EAM (force field) gives PtTa in No. 63 (+3% (010) biaxial strain) a strain energy of 23.33 meV atom⁻¹ and a mean in-plane normal stress in the tension-positive convention of 6.985 GPa.

GFN1-xTB (tight binding) gives Al3In2P4Sb in No. 160 (+2% (11-20) biaxial strain) a strain energy of 6.364 meV atom⁻¹ and a mean in-plane normal stress in the tension-positive convention of 2.246 GPa.

DFT (PBEsol) predicts that Cd4MgS2Se3 in No. 44 (-3% (001) biaxial strain) has a strain energy of 7.035 meV atom⁻¹ and a mean in-plane normal stress in the tension-positive convention of -1.464 GPa.

DFT (PBEsol) predicts that Mg2SO in No. 65 (+3.6% shear, axes [010] and [100]) has a strain energy of 0.827 meV atom⁻¹ and a shear stress σ_s of 0.434 GPa.